Within DFT-r2SCAN, TaMo8 in I4/mmm is found to have a cell length a of 9.498 Å, a unit cell dimension c of 3.165 Å, a crystal density of 11.03 g cm⁻³, an average nearest-neighbour interatomic distance of 2.718 Å, a shortest Ta–neighbor distance in the first coordination shell of 2.767 Å and a largest Ta–ligand distance in the first coordination shell of 2.767 Å.
Within PBE0-1/3, W3Te5Se in Cm is found to have a calculated band gap of 2.36 eV.
CaGe2Al2 in P4/nmm was studied in r²SCAN+SOC, where its formation energy per atom equals -0.27 eV/atom.
Within TPSS, CaSiTeO6 in P312 is found to have an effective mass of electrons of 0.54 m_e.
Within DFT-PBEsol, In3Se2S2 in C2/m ((001) plane strained biaxially by -4.5%) is found to have a near-Fermi-level density of states (DOS, window half-width ≈ 0.2 eV) of 0.183 states/eV per atom, a ΔE vs. the undeformed cell of 33.51 meV/atom and a mean in-plane stress (negative in compression) of -5.368 GPa.
LiAlTe2 in P-3m1 was studied in DFT (LDA), where its average volume per atom equals 22.8 Å³ per atom.
Mg2LuAg in F-43m was studied in rev-vdW-DF2, where its formation energy per atom equals -0.11 eV/atom.
Within DFT-PBEsol, B4Al2N3P3 in C222 is found to have a Voigt–Reuss–Hill shear modulus of 110.2 GPa, a modulus of elasticity (Hill average) of 274.8 GPa, a Poisson's ratio (Voigt–Reuss–Hill average) of 0.247, a Vickers hardness predicted by an empirical model of 16.64 GPa, a polycrystalline longitudinal elastic wave velocity vl of 10.30 km/s and a polycrystalline transverse sound velocity of 5.973 km/s.
NiPbO3 in R-3 was studied in PBEsol+DMFT, where its largest long-lived d-shell local moment in the paramagnetic state equals 0.031 μB and its largest instantaneous d-shell moment m_inst equals 1.184 μB.
Within HSE06+D3, Hg3As2BrCl in P1 is found to have a calculated band gap of 1.35 eV.
Within r²SCAN+D3(BJ)-ATM, CaO is found to have an average electronic part of the relative permittivity of 3.528, a n∞ (orientational average) of 1.878 and a birefringence Δn (ne − no) of 0.000. Experiment gives it an electronic permittivity of 3.27 and a refractive index of 1.837 (single crystal, at 589 nm, 298 K).
Within SevenNet-l3i5 (machine-learned potential), Sr2TiGaN in P4/mmm is found to have a frequency of the lowest Γ-point optical mode (negative values denote imaginary frequencies) of -119.9 cm-1.
Cd3Sn2Se2Te3 in R3m (using the Pb3Sn2Se2Te3 cell parameters) was studied in DFT-PBEsol, where its average nearest-neighbour interatomic distance equals 2.900 Å and its Cd-site bond length averaged over the 6 nearest neighbours equals 3.104 Å.
Within DFT-HSE06, Rb3Sc2AlSb3H3 in R3 is found to have a calculated band gap of 2.27 eV.
NaBa2TlI6 in R3 was studied in PET-MAD-S 1.6 (machine-learned potential), where its frequency of the lowest Γ-point optical mode (negative values denote imaginary frequencies) equals 19.13 cm-1.
ScSb2Se2S2Br in C2/m (-2% uniaxial strain along [010]) was studied in rVV10, where its average volume per atom equals 25.7 Å³ per atom.
AgCd2InSe4 in I-42m was studied in DFT-r2SCAN, where its frequency of the lowest Γ-point optical mode (negative values denote imaginary frequencies) equals 33.58 cm-1, its mean κ_lat (T = 300 K) equals 2.244 W m⁻¹ K⁻¹, its basal-plane (⊥ c) lattice thermal conductivity at T = 300 K equals 2.176 W m⁻¹ K⁻¹, its c-axis component of the lattice thermal conductivity tensor at 300 K equals 2.382 W m⁻¹ K⁻¹ and its average κL at 300 K (isotopically pure) equals 2.255 W m⁻¹ K⁻¹.
L12 Ni3Fe ((001) plane strained biaxially by +1.2%) was studied in DFT-r2SCAN (remark: without LO-TO splitting), where its ω_max(Γ) equals 290 cm-1.
Cd3Sn2SeTe4 in I4mm (using the Pb3Sn2SeTe4 cell parameters) was studied in DFT-HSE06 (remark: doubtful: a control may not isolate what it is meant to, or may not be quite as described), where its near-Fermi-level density of states (DOS, window half-width ≈ 0.2 eV) equals 0.106 states/eV per atom.
Hf2VCN2 in Cm (using the Nb2VCN2 cell parameters) was studied in DFT-PBEsol, where its average nearest-neighbour interatomic distance equals 2.093 Å and its Hf-site bond length averaged over the 6 nearest neighbours equals 2.206 Å.
Within DFT-r2SCAN, Au2Ge2BiSb in Pm (uniaxial [001] strain of +1%, laterally clamped) is found to have a frequency of the lowest Γ-point optical mode (negative values denote imaginary frequencies) of 36.96 cm-1.
Within DFT-r2SCAN, Ga5AlN4As2 in P3m1 (using the Ga5AlN4P2 cell parameters) is found to have a near-Fermi-level density of states (DOS, window half-width ≈ 0.4 eV) of 0.086 states/eV per atom.
Within DFT-r2SCAN, HfAl5 in Cmmm (uniaxially strained by -1% along [001]) is found to have an average volume per atom of 16.6 Å³ per atom.
Within DFT-r2SCAN, CdHg2Zn2S5 in R3m is found to have a calculated Eg (direct) of 0.669 eV.
Sc2O2Se in P-3m1 was studied in DFT-r2SCAN, where its crystal density equals 4.660 g cm⁻³, its average nearest-neighbour interatomic distance equals 2.264 Å, its cell length a equals 3.580 Å, its unit cell dimension c equals 6.451 Å and its Sc-site bond length averaged over the 4 nearest neighbours equals 2.127 Å.
Within rVV10, GaSb3Se3Te3 in Pm is found to have a frequency of the lowest Γ-point optical mode (negative values denote imaginary frequencies) of -43.71 cm-1.
Within PET-MAD-S 1.6 (machine-learned potential), InGaYP3 in P63mc (remark: without LO-TO splitting) is found to have an ω_max(Γ) of 365 cm-1.
Within DFT-PBEsol, Cs4AuHCl2 in P2/m (uniaxial [010] strain of +1.5%, laterally clamped) is found to have a ΔE vs. the undeformed cell of 0.519 meV/atom and a uniaxial stress σ (positive in tension) of 0.272 GPa.
Pt3B2 in R-3c was studied in DFT (LDA), where its near-Fermi-level density of states (DOS, window half-width ≈ 0.2 eV) equals 0.143 states/eV per atom.
MoWNb2S4Se4 in Pmm2 was studied in PET-MAD-S 1.6 (machine-learned potential) (remark: doubtful: it includes the strain energy of another functional's geometry), where its formation energy per atom equals -0.97 eV/atom.
Within DFT-r2SCAN, Nb5CN4 in P-6m2 is found to have a formation energy per atom of -1.14 eV/atom.
Within DFT-r2SCAN, RuPd in R-3m (remark: doubtful) is found to have an e-ph resistivity at 300 K (I ∥ ab) of 19.16 μΩ cm, a phonon-limited electrical resistivity ρc at 300 K of 13.54 μΩ cm, a dimensionless electron–phonon coupling λel-ph of 0.693 and an electron mean free path λ (300 K) of 3.423 nm.